Calculated properties

Formula	Space group	Case	Theory	Remark	Result
cubic BN (boron nitride)	#216	point defect V_N, charge 0, spin 1/2, about D2d symmetry, nucleus: B with 4 N at 1.56 Å, 2.52 Å from the atom with the most spin, mean of 8 alike	HSE	in a test radical the isotropic part was over 25% off the all-electron value	isotropic component of the boron-11 hyperfine interaction 7.49 MHz; dipolar hyperfine coupling T of ¹¹B (A∥ = a_iso + 2T) 0.98 MHz
orthorhombic AuTe2Cl	#63	r2SCAN structure, axes a < c < b	LAK + Boltzmann transport with a constant relaxation time	the same calculation in r2SCAN missed its lab check on Hall coefficients for a constant mean free path; without dispersion, so weakly bound layers or chains may lie too far apart; its Fermi surface is small, so slight doping could change this greatly; a component's sign depends on the scattering that is assumed; so anisotropic that a polycrystal's value can lie far from the mean; numerically unsure, as it hardly conducts in one direction	ordinary low-field Hall coefficient RH for B ∥ a at 295 K (negative for electrons) -332 ×10⁻¹⁰ m³/C; low-field Hall coefficient R0 for H ∥ b at T = 295 K 361 ×10⁻¹⁰ m³/C; RH (ordinary, B → 0, B ∥ c, T = 295 K, negative if electron-like) 219 ×10⁻¹⁰ m³/C; ordinary Hall effect (OHE) coefficient averaged over orientations at 295 K (weak field, negative for electrons) 82.6 ×10⁻¹⁰ m³/C
hexagonal tungsten carbide	-	r2SCAN structure	PBEsol + Boltzmann transport with a constant mean free path	not checked against measurements	orbital magnetoresistance with the field perpendicular to the current (three-axis average, field × mean free path = 100 T nm) 0.51 %; orbital magnetoresistance with the field perpendicular to the current (three-axis average, field × mean free path = 1000 T nm) 36 %; longitudinal orbital MR ratio [ρ(B) − ρ(0)]/ρ(0) at Bℓ = 100 T nm, three-axis mean 0.026 %; longitudinal orbital MR ratio [ρ(B) − ρ(0)]/ρ(0) at Bℓ = 1000 T nm, three-axis mean 0.88 %
orthorhombic TiSi2 (titanium disilicide)	#70	free-standing [100] nanowire (d = 0.58 nm), with a the shortest axis and c the longest, 9 atoms per repeat, as Ti3Si6, 300 K, current along the wire	r²SCAN	not checked against measurements; partly reconstructed from the ideal cut; magnetic here, unlike the bulk, perhaps spuriously; gapped, so only thermal carriers conduct and the value is very unsure; a lower magnetic state may have been missed	ballistic conductance 0.0074 G₀; area-normalized ballistic conductance 0.0022 ×10¹⁵ S/m²; conductance per unit cross section relative to bulk in the ballistic limit 0.0033; σ/σ_bulk (same constant τ) 0.0011
zinc-blende GaSb	F-43m	Sn on Ga's site, in the growth that favours it most, with chemical potentials relative to the elements of -0.01 eV for Sn and -0.42 eV for Ga	r²SCAN+rVV10 with HSE06 band edges + a hydrogenic model with r²SCAN's band mass	an unsure finite-size correction; not checked against measurements	defect formation energy at the valence band maximum (q = 0) 0.81 eV
InAs (F-43m) with a substitutional sulfur concentration of 1.1×10²¹ cm⁻³ (6.25% of the arsenic sublattice)	-	periodic array of neutral dopants, at the undoped r2SCAN+rVV10 lattice, no spin-orbit coupling	r²SCAN	not checked against measurements	EF − EC (rigid-band approximation, undoped host at the same electron concentration) 1.450 eV; DOS at the Fermi level in the rigid-band approximation (undoped host, same electron density) 5.3e+21 per eV per cm³
gaseous OsOF3⁺	-	triplet, cation of: trifluorooxoosmium	PBE0-D3(BJ)//ωB97X-D3(BJ)	-	ΔE_elec(singlet − triplet) 0.24 eV
bare copper(111)	-	pivalic acid adsorbed, 0.88 nm² cell	transition-state theory on optB88-vdW//r²SCAN+rVV10	not checked against measurements	Arrhenius desorption activation energy of the intact molecule at 250 °C 0.62 eV; lg(k_des/s⁻¹), molecular desorption, T = 150 °C 9.5; lg(k_des/s⁻¹), molecular desorption, T = 250 °C 10.9; lg(k_des/s⁻¹), molecular desorption, T = 350 °C 11.8; lg(k_des/s⁻¹), molecular desorption, T = 450 °C 12.5
gaseous VOF2	-	name: difluorooxovanadium	ωB97M-V//ωB97X-D3(BJ)	-	cation relaxation energy (E_relaxed − E_neutral geometry) -0.47 eV; E(anion, optimized) − E(anion, neutral geometry) -0.46 eV
antipolar o-Hf0.5Zr0.5O2 (Pbca) with 6.25% Sr cation substitution compensated by 3.12% vacancies on the O sublattice	-	stress-free, one quasi-random Hf15Zr15Sr2O62 cell	HSE06 on r²SCAN+rVV10 geometries	not checked against measurements	highest occupied state relative to that of the ferroelectric Pca2_1 phase (anion alignment) -0.11 eV; CBM position referenced to the CBM of the polar Pca21 phase, using anion alignment 0.25 eV
the gas-phase dissociative ionization e⁻ + PbMe4 → PbMe3 + CH3⁺ + 2 e⁻	-	-	CCSD(T)//ωB97X-D3(BJ)	not checked against measurements	thermochemical threshold Eth(0 K) 12.28 eV
CH3CNHCH3_ads on ruthenium (10-15)	-	-	rev-vdW-DF2	this method missed its lab check	formation energy relative to CH4(g), NH3(g) and H2(g) 1.43 eV
combined attack of HF and H3O⁺ on a Si(OH)3-OSiH3 cluster representing SiO2 with Si–O bond rupture in aqueous medium	-	3 further explicit waters, etchant at 1 mol/L, its parts already together, associative path	DLPNO-CCSD(T)/CBS//B3LYP-D4 plus ωB97M-V/SMD solvation	this method missed its lab check; the change with temperature is unreliable	log10 of the pseudo-first-order Eyring rate constant per bond in s⁻¹ at 80 °C and 1 mol/L preassociated etchant 0.8
wurtzite gallium nitride	#186	point defect O_i, net spin 1 μB at charge -1 and 0 μB at charge -2, in a metastable form at charge -1	HISS	one charge is never the lowest (negative U)	mass-weighted atomic displacement between the relaxed -1 and -2 charge states 2.99 amu^½ Å; peak atomic displacement for the -1/-2 charge-state pair 0.32 Å
hexagonal rhodium monoboride	-	-	RPBE//rev-vdW-DF2	not checked against measurements	E_f -0.40 eV atom⁻¹
H2O2 adsorbed on Si(100)-(2×1), with one H on each dimer atom	-	coverage 0.85 per nm², intact	r²SCAN+rVV10	at best metastable, as a reacted form is lower in r2SCAN+rVV10	sum of the net atomic Bader charges over the adsorbate -0.05 e; adsorption-induced vacuum level shift 0.11 eV
reaction Al(hfac)(CH3)* → Al(hfac)* + CH3* on Al-terminated θ-CuAl2(001)	-	hfac: hexafluoroacetylacetonate	harmonic transition-state theory on RPBE//rev-vdW-DF2	-	log10(k1/s⁻¹), forward step, T = 200 °C -2.8; log10(k1/s⁻¹), forward step, T = 300 °C -0.1; log10(k1/s⁻¹), forward step, T = 400 °C 1.8; log10(k_rev/s⁻¹) at 300 °C, per site at unit coverages 7.1
α-AlF3(01-12) at its fivefold site	-	ligand transfer F* + Sn(acac)2 → acac* + SnF(acac), which hands acac to a top Al atom (originally bonded to 5 F), 1.92 nm² cell	r²SCAN+rVV10	-	d_O-Al (new bond, product) 1.78 Å
interstitial H in a TaC(001)/m-HfO2(001)/TaC(001) stack	-	9.1 Å from the electrode's outer plane at interface 1, in the monoclinic HfO2, 7.5×10¹³ per cm²	r²SCAN	one site in one model	stable charge state for EF at the electrode Fermi level -1 e; Bader electrons gained by the electrode from the defect -0.35; hydrogen Bader charge -0.53 e; nearest-neighbour distance of the H atom (H–Hf) 1.97 Å
HI + O → OH + I (all species adsorbed on Ni-terminated δ-Ni2Si(100), indexed with b < a < c)	-	-	harmonic transition-state theory on optB88-vdW//rev-vdW-DF2	the same calculation in rev-vdW-DF2 missed its lab check on barriers	lg(kf/s⁻¹) at 200 °C, site-normalised, unit coverages 11.9; lg(kf/s⁻¹) at 300 °C, site-normalised, unit coverages 12.0; lg(kf/s⁻¹) at 400 °C, site-normalised, unit coverages 12.0; log10(k_rev/s⁻¹) at 300 °C, per site at unit coverages 0.1
Ge-N cleavage by F⁻(aq) in Ge(OH)3-NH2 (oxidized Ge nitride surface, cluster model)	-	3 further explicit waters, etchant at 1 mol/L, associative path	ωB97M-V/SMD//B3LYP-D4	this method missed its lab check	ΔG of the reactant complex vs. separated reactants (25 °C) 20.4 kJ mol⁻¹; ΔG of TS1 for Ge-F bond formation at 25 °C with respect to the separate reactants 29.6 kJ mol⁻¹; relative Gibbs energy of intermediate 1 (adduct, 25 °C, separated reactants = 0) 12.5 kJ mol⁻¹; Gibbs free energy of the second transition state (H transfer) relative to the separated reactants at 25 °C 38.4 kJ mol⁻¹; second-intermediate free energy referenced to the free reactants (adduct, 25 °C) 29.9 kJ mol⁻¹; ΔG(TS3, H transfer) vs. separated reactants at 25 °C 31.4 kJ mol⁻¹
beta-silicon nitride	#176	point defect Pt_i, net spin 1 μB at charge -1 and 0 μB at charge -2	HSE	one charge is never the lowest (negative U); such values missed their lab check	FWHM at 0 K of the luminescence from electron capture by a centre of charge -1 0.60 eV; emission FWHM at 0 K for hole capture in charge state -2 0.58 eV
an isolated pair of neutral Rh and Ta atoms	-	lowest electronic state found, head-on collision, by centre-of-mass energy	scalar-relativistic CCSD(T)	not checked against measurements; less sure, as one determinant describes the pair poorly	closest-approach distance at 1000 eV 0.716 Å
In-Ga-O in the amorphous phase (In:Ga at. ratio 3:1)	-	In atom (bonded to 6 O; 2.70 Å from the defect) at interstitial H (charge +1; as a hydroxyl; nearest metals In at 2.5 Å, In at 2.7 Å, In at 2.7 Å, In at 2.9 Å and In at 3.0 Å)	LAK on r²SCAN geometries	such values missed their lab check, which had only other elements; a learned potential made the glass; includes a lasting rearrangement of the glass; the sign means little, as η is near 1	¹¹⁵In quadrupolar coupling constant C_Q -249 MHz